DFT results

hydroxylated α-cristobalite SiO₂(101) with 4.9 single silanols per nm², reaction O-Co(EtCp)* + H2O → O-Co(OH)* + EtCpH (co-reactant's ligand exchange; following O-H* + Co(EtCp)2 → O-Co(EtCp)* + EtCpH; the grafted Co is bonded to one O and one OH of the surface), A = 1.63 nm² per surface cell by r²SCAN+rVV10 (remark: not checked against measurements; its electronic state is in doubt) -> E_ads of the unreacted molecule (negative = bound) -0.82 eV